Within DFT (PBEsol), CsI6V (C2/m, no. 12) is found to have a formation energy per atom of -0.81 eV per atom. SeSiZr3 (Cmcm, no. 63) was studied in OFR2, where its formation energy per atom equals -0.91 eV per atom. Sb2Sc3Zr (P-4m2, no. 115) was studied in DFT-LDA, where its formation energy per atom equals -0.85 eV per atom. Within rev-vdW-DF2, CdLi2Se4Si (I-4, no. 82) is found to have a formation energy per atom of -0.81 eV per atom. RuRh2Pt (I-4m2) was studied in rev-vdW-DF2, where its formation energy per atom equals 0.01 eV per atom. Within PET-MAD-S 1.6 (machine-learned potential), MgCuZn2 (I4/mmm) is found to have a formation energy per atom of -0.08 eV per atom. InGa2AlSb4 (I-4) was studied in HSE06 hybrid DFT (remark: doubtful: it includes the strain energy of another functional's geometry), where its formation energy per atom equals -0.25 eV per atom. Sc3CoAl3Si2 (P-62m) was studied in r2SCAN meta-GGA, where its formation energy per atom equals -0.75 eV per atom. Within HSE06 hybrid DFT, As3GaIn3P (Cm, no. 8) is found to have a formation energy per atom of -0.36 eV per atom. Ru5Pt3 (P-6m2) was studied in HSE06 hybrid DFT (remark: doubtful: it includes the strain energy of another functional's geometry), where its formation energy per atom equals 0.02 eV per atom. Within WC, NbTa3W4 (Pmm2, no. 25) (remark: doubtful: it includes the strain energy of another functional's geometry) is found to have a formation energy per atom of 0.08 eV per atom. GeBiO2I (I4mm) was studied in MACE-MPA-0 (machine-learned potential), where its formation energy per atom equals -1.12 eV per atom. Within HSE06 hybrid DFT, AgBaSn (Imm2, no. 44) (remark: doubtful: it includes the strain energy of another functional's geometry) is found to have a formation energy per atom of -0.57 eV per atom. CdZn3SeTe2S (Pm) was studied in r2SCAN meta-GGA, where its formation energy per atom equals -0.68 eV per atom. Li2Mg2InGaO6 (C2) was studied in RPA@r2SCAN, where its formation energy per atom equals -2.40 eV per atom. AsS2Sb3Se4 (Cm, no. 8) was studied in r2SCAN+SOC (remark: doubtful: it includes the strain energy of another functional's geometry), where its formation energy per atom equals -0.21 eV per atom. Within MACE-MPA-0 (machine-learned potential), Pb5SSe2Te2 (I4mm) is found to have a formation energy per atom of -0.48 eV per atom. Within r2SCAN+D3(BJ), CaAgI2Br (C2) is found to have a formation energy per atom of -1.47 eV per atom. NiVP2 (P63/mmc) was studied in HSE06 hybrid DFT, where its formation energy per atom equals -0.72 eV per atom. Within r2SCAN+D3(BJ), BeCdHP (P3m1, no. 156) (remark: doubtful: it includes the strain energy of another functional's geometry) is found to have a formation energy per atom of 0.03 eV per atom. InO2Pd (P63/mmc, no. 194) was studied in SevenNet-l3i5 (machine-learned potential), where its formation energy per atom equals -1.01 eV per atom. Within vdW-DF2, BaMgSc (Imma, no. 74) is found to have a formation energy per atom of 0.07 eV per atom. Ag2SSe3SiSr (P1, no. 1) was studied in AM05, where its formation energy per atom equals -0.78 eV per atom. Al2As5Ga4Sb (P3m1, no. 156) was studied in r2SCAN meta-GGA, where its formation energy per atom equals -0.42 eV per atom.